{"compound": "Sr2AgGa", "space_group": "P21/m", "method": "SG4", "density of states within about 0.4 eV of the Fermi energy [states/eV per atom]": 0.732}